[MACE-MPA-0 (machine-learned potential)] AlNO₄ (P3₂21): lowest ω_opt(Γ) (< 0 if imaginary) = 82.90 1/cm
[MACE-MPA-0 (machine-learned potential)] GeC (P3m1): lowest ω_opt(Γ) (< 0 if imaginary) = 92.69 1/cm
[PET-OMAD-S (machine-learned potential)] BeCd₃Se₃Te (P3m1): lowest ω_opt(Γ) (< 0 if imaginary) = 28.13 1/cm
[SevenNet-0 (machine-learned potential)] Sn₂GaAuO₆ (R3): lowest ω_opt(Γ) (< 0 if imaginary) = 70.73 1/cm
[PBEsol] Zr₂AsN₂ (I4/mmm), at 2 GPa: lowest ω_opt(Γ) (< 0 if imaginary) = 42.43 1/cm
[LDA] wurtzite BP, at 2.5 GPa: lowest ω_opt(Γ) (< 0 if imaginary) = 211.9 1/cm, orientationally averaged electronic relative permittivity εr,∞ = 9.152; vs expt.: BP (zincblende, F-43m) at ambient pressure: electronic permittivity = 8.6
[EAM (force field)] FeCoNi2 (Pmma): lowest ω_opt(Γ) (< 0 if imaginary) = 116.4 1/cm
[r2SCAN] zincblende CdSe (F4̄3m), +3% uniaxial strain along [001]: lowest ω_opt(Γ) (< 0 if imaginary) = 160.5 1/cm
[MEAM (force field)] rocksalt TiN (Fm3̄m), -0.5% uniaxial strain along [001]: lowest ω_opt(Γ) (< 0 if imaginary) = 451.5 1/cm
[SCAN] AlSb (F-43m), +3% biaxial strain in the (001) plane: lowest ω_opt(Γ) (< 0 if imaginary) = 305.7 1/cm
[SevenNet-0 (machine-learned potential)] AlCo₂Ta (P4/mmm): lowest ω_opt(Γ) (< 0 if imaginary) = 90.37 1/cm
[r2SCAN] ordered ZnS₀.₅Se₀.₅ (R3m): lowest ω_opt(Γ) (< 0 if imaginary) = 45.57 1/cm, orientationally averaged electronic relative permittivity εr,∞ = 5.871, long-wavelength index of refraction (isotropic average) = 2.423, birefringence n∥ − n⊥ relative to the optic axis = 0.009
[PW91] Zn₃Au (Pm3̄m): lowest ω_opt(Γ) (< 0 if imaginary) = 114.1 1/cm
[rev-vdW-DF2] SnSiC2 (P-6m2): lowest ω_opt(Γ) (< 0 if imaginary) = -187.1 1/cm
[LDA] NbTaNa₂O₆ (P4/mmm): lowest ω_opt(Γ) (< 0 if imaginary) = -145.3 1/cm
[PBEsol] SnSi₂Ge₃ (I4̄m2), +3% biaxial strain in the (001) plane, other dimensions held: lowest ω_opt(Γ) (< 0 if imaginary) = 62.86 1/cm